Simulation summary

We ran transition-state theory on r2SCAN+rVV10 on the etch step (*O)2TiF2 + H2O(g) → (*O)TiF2(OH) + *OH (H2O breaking the Ti-O back bond; once the site has reacted with 1 HF; Ti in place of the reacting Si atom; the site also has a dative bond to *OH) on α-cristobalite SiO2(101) with 4.9 single silanols per nm² (1.63 nm² cell) (remark: this method missed its lab check on barriers) and found that its log10 of the reaction rate per free site in s⁻¹ from the gas phase at 1 Torr and 250 °C is -0.3, its log10 of the reaction rate per free site in s⁻¹ from the gas phase at 1 Torr and 600 °C is 0.6, its log10(k/s⁻¹) for barrier crossing from the adsorbed state at 25 °C is -3.0, its log10(k/s⁻¹) for barrier crossing from the adsorbed state at 250 °C is 3.5 and its log10(k/s⁻¹) for barrier crossing from the adsorbed state at 600 °C is 7.0.
We ran transition-state theory on HSE06-D3(BJ)//r2SCAN+rVV10 with a CCSD(T) cluster correction on the etch step (*Si)2(*SiCl)Si• + IF5(g) → (*Si)2(*SiCl)SiF + IF4(g) (the dangling bond taking F from IF5) on Cl-terminated Si(100)-(2×1), one Cl per dimer atom (surface area of 1.18 nm² per cell) (remark: this method missed its lab check on barriers; semilocal DFT tends to lower or remove radicals' barriers) and found that its log10 of the reaction rate per free site (s⁻¹) from the gas at 1 Torr and 25 °C is -3.1, its log10 of the reaction rate per free site (s⁻¹) from the gas at 1 Torr and 250 °C is -0.8, its log10 of the reaction rate per free site (s⁻¹) from the gas at 1 Torr and 600 °C is 0.7, its log10(k/s⁻¹) from the adsorbed state at 25 °C is 4.5, its log10(k/s⁻¹) from the adsorbed state at 250 °C is 8.3 and its log10(k/s⁻¹) from the adsorbed state at 600 °C is 10.3.
When the etch step F2(g) → F (on a further Ge) + F (on its neighbour Ge and a further Ge), with the surface's Ge-Ge parted (the first reaction of F2 near the Si-Ge back bond of (*Ge)2SiF2; once the site has reacted with 1 F2) on Si₀.₅Ge₀.₅(100)-2×1 capped with one F per dimer atom (at a site where one Ge atom starts bonded to Si at 2.37, Ge at 2.43, Ge at 2.44, Ge at 2.44 Å, 1.22 nm² cell) is calculated with transition-state theory on rev-vdW-DF2//r2SCAN+rVV10 (remark: r2SCAN+rVV10 missed its lab check on barriers; another bond may react more easily; one random arrangement of the alloy), the log10 of the reaction rate per free site (s⁻¹) from the gas at 1 Torr and 25 °C is 4.4, the log10 of the reaction rate per free site (s⁻¹) from the gas at 1 Torr and 250 °C is 4.0 and the log10 of the reaction rate per free site (s⁻¹) from the gas at 1 Torr and 600 °C is 3.9.
When the reaction SiHCl(g) + H* → SiH2Cl* (insertion in a surface bond) at a surface C atom at a step's edge on H-passivated 4H-SiC(0001) surface with bilayer steps (A = 2.62 nm² per surface cell) is calculated with transition-state theory on RPBE//r2SCAN+rVV10 (remark: not checked against measurements), the log10 of the reaction rate per free site in s⁻¹ from the gas at 1 Torr and 1100 °C is -3.5, the log10 of the reaction rate per free site in s⁻¹ from the gas at 1 Torr and 1350 °C is -2.6 and the log10 of the reaction rate per free site in s⁻¹ from the gas at 1 Torr and 1600 °C is -1.8.
We ran transition-state theory on r2SCAN+rVV10 on the reaction C2H2(g) → C2H2* (addition to dangling bonds; one C atom bonds to each site) at the two atoms of one dimer (bare Ge and bare Ge) on otherwise H-passivated Ge(001)-2×1 surface (A = 2.56 nm² per surface cell) (remark: this method missed its lab check on barriers) and found that its log10 of the reaction rate per free site in s⁻¹ from the gas at 1 Torr and 400 °C is 4.8, its log10 of the reaction rate per free site in s⁻¹ from the gas at 1 Torr and 500 °C is 4.6, its log10(k/s⁻¹) from the adsorbed state at 300 °C is 10.5, its log10(k/s⁻¹) from the adsorbed state at 400 °C is 10.7 and its log10(k/s⁻¹) from the adsorbed state at 500 °C is 10.9.
We ran transition-state theory on HSE06-D3(BJ)//r2SCAN+rVV10 on the reaction O-ZnEt* + H2O → O-Zn(OH)* + C2H6 (co-reactant's ligand exchange; following O-H* + ZnEt2 → O-ZnEt* + C2H6; the grafted Zn is bonded to one O and two OH of the surface) on (010)-oriented β-Ga₂O₃ with a hydroxylated surface, 5.8 terminal and 5.8 bridge-bonded OH per nm² (A = 1.37 nm² per surface cell) (remark: r2SCAN+rVV10 missed its lab check on barriers; the barrier may be largely the molecule's release from another site) and found that its log10 of the reaction rate per free site in s⁻¹ from the gas at 1 Torr and 100 °C is 3.6, its log10 of the reaction rate per free site in s⁻¹ from the gas at 1 Torr and 200 °C is 3.1, its log10 of the reaction rate per free site in s⁻¹ from the gas at 1 Torr and 300 °C is 2.8, its log10 of the reaction rate per free site in s⁻¹ from the gas at 1 Torr and 400 °C is 2.6, its log10(k/s⁻¹) from the adsorbed state at 100 °C is 5.9 and its log10(k/s⁻¹) from the adsorbed state at 200 °C is 7.3.